Calculated properties

Q: What does r²SCAN give for the P_In–C_P pair in zinc-blende InP (F-43m) (in its lowest form at each charge)?
A: The lowest principal value of the force dipole tensor at defect charge q = 0 (positive when it dilates the crystal) is -17.1 eV, the P_2 (q = 0), elastic dipole tensor eigenvalue with P_1 ≤ P_2 ≤ P_3 (positive for expansion) is -14.1 eV and the elastic dipole tensor, max. principal value (q = 0, > 0 for expansion) is -14.1 eV.

Task: estimate the HSE result for the point defect Sb_Sn in rutile SnO2 (P42/mnm) (in its lowest form at each charge) (remark: not checked against measurements).
Answer: lowest principal value of the elastic dipole tensor for q = +1, E_F = E_VBM (positive = expansive) -6.1 eV, second-largest principal value of the elastic dipole tensor P_ij at q = +1 with the Fermi level at the valence band edge (positive sign for expansion) -4.0 eV and largest elastic dipole eigenvalue at charge +1, Fermi energy at the valence-band maximum (positive if the lattice expands) -1.1 eV

Task: estimate the HSE result for the O_i–S_Ge pair in α-Ge (in its lowest form at each charge).
Answer: lowest principal value of the force dipole tensor at defect charge q = 0 (positive when it dilates the crystal) -1.6 eV, P_2 (q = 0), elastic dipole tensor eigenvalue with P_1 ≤ P_2 ≤ P_3 (positive for expansion) 6.3 eV and elastic dipole tensor, max. principal value (q = 0, > 0 for expansion) 15.9 eV

Q: What does HSE give for the La_Al–Hf_Al pair in α-Al2O3 (R-3c) (in its lowest form at each charge) (remark: the supercell may bias an open shell's anisotropy; not checked against measurements)?
A: The lowest principal value of the force dipole tensor at defect charge q = 0 (positive when it dilates the crystal) is 32.3 eV, the P_2 (q = 0), elastic dipole tensor eigenvalue with P_1 ≤ P_2 ≤ P_3 (positive for expansion) is 57.5 eV and the elastic dipole tensor, max. principal value (q = 0, > 0 for expansion) is 57.5 eV.

Q: What does HSE give for Sc on Hf's site next to Sc on Hf's site in monoclinic HfO2 (P21/c) (in its lowest form at each charge) (remark: the pair may not be bound; not checked against measurements)?
A: The lowest principal value of the elastic dipole tensor for q = -2, E_F = E_VBM (positive = expansive) is -2.1 eV, the second-largest principal value of the elastic dipole tensor P_ij at q = -2 with the Fermi level at the valence band edge (positive sign for expansion) is -1.4 eV and the largest elastic dipole eigenvalue at charge -2, Fermi energy at the valence-band maximum (positive if the lattice expands) is 7.6 eV.

Task: estimate the DD-r2SCAN result for the S_N–C_N pair in wurtzite AlN (in its lowest form at each charge) (remark: not checked against measurements).
Answer: lowest principal value of the elastic dipole tensor for q = +1, E_F = E_VBM (positive = expansive) 16.8 eV, second-largest principal value of the elastic dipole tensor P_ij at q = +1 with the Fermi level at the valence band edge (positive sign for expansion) 20.9 eV and largest elastic dipole eigenvalue at charge +1, Fermi energy at the valence-band maximum (positive if the lattice expands) 25.8 eV

Task: estimate the DD-r2SCAN result for the N_O–Mg_Sc pair in cubic Sc2O3 (in its lowest form at each charge) (remark: the supercell may bias an open shell's anisotropy; not checked against measurements).
Answer: lowest principal value of the elastic dipole tensor for q = +1, E_F = E_VBM (positive = expansive) -5.7 eV, second-largest principal value of the elastic dipole tensor P_ij at q = +1 with the Fermi level at the valence band edge (positive sign for expansion) 3.6 eV and largest elastic dipole eigenvalue at charge +1, Fermi energy at the valence-band maximum (positive if the lattice expands) 5.8 eV

Task: estimate the DD-r2SCAN result for the P_N–Li_Ga pair in wurtzite GaN (P63mc) (in its lowest form at each charge) (remark: not checked against measurements).
Answer: lowest principal value of the elastic dipole tensor for q = -2, E_F = E_VBM (positive = expansive) 16.8 eV, second-largest principal value of the elastic dipole tensor P_ij at q = -2 with the Fermi level at the valence band edge (positive sign for expansion) 16.8 eV and largest elastic dipole eigenvalue at charge -2, Fermi energy at the valence-band maximum (positive if the lattice expands) 20.1 eV

Q: What does HSE give for the Ta_Zr–Si_Zr pair in m-ZrO2 (in its lowest form at each charge) (remark: not checked against measurements)?
A: The lowest principal value of the elastic dipole tensor for q = +1, E_F = E_VBM (positive = expansive) is -21.2 eV, the second-largest principal value of the elastic dipole tensor P_ij at q = +1 with the Fermi level at the valence band edge (positive sign for expansion) is -3.7 eV and the largest elastic dipole eigenvalue at charge +1, Fermi energy at the valence-band maximum (positive if the lattice expands) is -0.6 eV.

Q: What does GGA-PBEsol give for the point defect C_i in rhombohedral AlLaO3 (in the lowest form on its migration path) (remark: rough, as the host's stress is far from linear; a rival form or path lies close; not checked against measurements)?
A: The lowest principal value of the elastic dipole tensor for q = -2, E_F = E_VBM (positive = expansive) is 11.1 eV, the second-largest principal value of the elastic dipole tensor P_ij at q = -2 with the Fermi level at the valence band edge (positive sign for expansion) is 24.8 eV and the largest elastic dipole eigenvalue at charge -2, Fermi energy at the valence-band maximum (positive if the lattice expands) is 30.8 eV.

Q: What does DD-r2SCAN give for the H_i–Y_Zr pair in ZrSiO4 (I41/amd) (in its lowest form at each charge) (remark: not checked against measurements)?
A: The lowest principal value of the force dipole tensor at defect charge q = 0 (positive when it dilates the crystal) is 11.4 eV, the P_2 (q = 0), elastic dipole tensor eigenvalue with P_1 ≤ P_2 ≤ P_3 (positive for expansion) is 13.2 eV and the elastic dipole tensor, max. principal value (q = 0, > 0 for expansion) is 18.0 eV.

Task: estimate the r²SCAN result for the Be_Si–B_Si pair in 4H-SiC (in its lowest form at each charge) (remark: the pair may not be bound; not checked against measurements).
Answer: lowest principal value of the elastic dipole tensor for q = -2, E_F = E_VBM (positive = expansive) -12.2 eV, second-largest principal value of the elastic dipole tensor P_ij at q = -2 with the Fermi level at the valence band edge (positive sign for expansion) -10.6 eV and largest elastic dipole eigenvalue at charge -2, Fermi energy at the valence-band maximum (positive if the lattice expands) -2.7 eV